Calculated properties

r²SCAN+rVV10 gives a surface Rh atom (bonded to 9 Rh, and to W of the adsorbate; 0.2 Å above the adsorbate-free surface's top heavy atom) beside intact adsorbed WCl6 on Rh(111) (clean surface) (adsorbed at a surface density of 1.01 × 10¹⁴ per cm²) (remark: at best metastable, as a reacted form is lower) a minimum Rh–Rh bond length of 2.69 Å, a max. Rh-Rh bond distance of 2.84 Å and a Rh–W bond length to the adsorbate of 2.55 Å.